Computed values

With hybrid DFT (HSE06), we obtain for Mg7GeMo16O56 (space group P1) an enthalpy of formation of -2.10 eV per atom.
With DFT (r2SCAN), we obtain for PdSbAs (space group P2_13) an elastic shear modulus of 47 GPa and a Young's modulus E of 123 GPa.
With hybrid DFT (HSE06), we obtain for GaVI2Br (space group Pnma) a calculated VBM–CBM gap of 2.48 eV.
With DFT (r2SCAN), we obtain for an interstitial He atom in Zr6Pt7Ga16 (space group Fm-3m) a total magnetic moment of the cell with one extra He atom relative to the pristine cell of 0.00 μB.
With r²SCAN+U, we obtain for CaNdNiTaO6 (space group Pc) (remark: 4f moments left out) a highest magnetic moment on any atom of 1.71 μB, a spontaneous magnetization of 0.00 T and a min(E_non-FM) − EFM of -6 meV per magnetic atom.
With DFT (r2SCAN), we obtain for the (001) facet of ZnGa7Al7PbAs16 (space group C2) (remark: may be polar) a specific surface energy of 0.76 J m⁻².
With DFT (r2SCAN), we obtain for Li2LaGdNb20O32 (space group P1) (remark: the magnetic order is undecided) a net magnetic moment μ of 0.12 μB per atom.
Calculations on RbFe(SeO3)2 (space group R-3) with r²SCAN+U+rVV10 yield a crystallographic density Dx of 4.26 g cm⁻³.